Simulation summary

Crystal, Space group, System, Theory, Result, experimental value
CoPtSi4, P4/mmm, at 6 GPa, r2SCAN, cell parameter a 3.769 Å; c lattice constant 5.766 Å; mass per unit volume 7.428 g/cm3; mean nearest-neighbor separation 2.318 Å; d_min(Pt–first shell) 2.461 Å; longest Pt–neighbour distance in the first coordination sphere 2.461 Å, -
CsSbCl6, "R-3, #148", -1.2% biaxial strain parallel to (0001), r2SCAN, cell parameter a 9.623 Å; c lattice constant 9.038 Å; mass per unit volume 3.212 g/cm3; mean nearest-neighbor separation 2.554 Å; d_min(Cl–first shell) 2.394 Å; longest Cl–neighbour distance in the first coordination sphere 2.394 Å, -
MgCdSTe, "R3m, #160", -, PBEsol, cell parameter a 4.299 Å; c lattice constant 21.18 Å; mass per unit volume 4.356 g/cm3; mean nearest-neighbor separation 2.584 Å, -
WPd2, Immm, +3% biaxial strain in the (001) plane, r2SCAN, cell parameter a 2.835 Å; b-axis lattice constant 4.057 Å; c lattice constant 8.050 Å; mass per unit volume 14.23 g/cm3; mean nearest-neighbor separation 2.683 Å; d_min(Pd–first shell) 2.683 Å, -
wurtzite MgSe, "P63mc, #186", -, r2SCAN, cell parameter a 4.216 Å; c lattice constant 6.806 Å; mass per unit volume 3.274 g/cm3; mean nearest-neighbor separation 2.570 Å; average distance from Se to its 4 nearest neighbors 2.572 Å, "a = 4.145, c = 6.723 Å (hexagonal); MgSe (phase not stated): density = 4.21 g/cm³"
BiSb3S6, "Cm, #8", at 1.5 GPa, rVV10, cell parameter a 19.73 Å; b-axis lattice constant 3.956 Å; c lattice constant 6.911 Å; mass per unit volume 5.037 g/cm3; mean nearest-neighbor separation 2.688 Å; d_min(Bi–first shell) 2.787 Å, -
GaAl3N3P, "Cm, #8", +1.5% biaxial strain parallel to (010), r2SCAN, cell parameter a 12.35 Å; b-axis lattice constant 3.281 Å; c lattice constant 5.824 Å; mass per unit volume 3.535 g/cm3; mean nearest-neighbor separation 1.972 Å; d_min(P–first shell) 2.215 Å, -
VCuN, "P4/nmm, #129", at 12 GPa, r2SCAN, cell parameter a 2.803 Å; c lattice constant 7.345 Å; mass per unit volume 7.394 g/cm3; mean nearest-neighbor separation 1.948 Å; average distance from the V site to its 5 nearest neighbors 1.989 Å, -